DFT results

non-crystalline HfO2 carrying 6.7 OH per nm² of surface, surface Hf atom (bonded to 6 O, and to O of the adsorbate; 3.0 Å below the adsorbate-free surface's top heavy atom) beside the adsorbed product of the step O-Hf(C5H5)(NMe2)2* + H2O → O-Hf(C5H5)(NMe2)(OH)* + HNMe2 (earlier: HfCp(NMe2)3 binds at O-H and loses NMe2 as HNMe2), coverage 0.84 per nm²; r²SCAN ΔSCF on r²SCAN+rVV10 geometries (remark: its lab check passed, but had no case like this; one small patch, and a learned potential made the glass; its calibration, in a metal, may not carry over; the product may have lower forms; less sure for a transition metal in a compound); EB(Hf 4f7/2) (adsorbate-free surface E_vac = 0, calibrated to one experimental line) 21.02 eV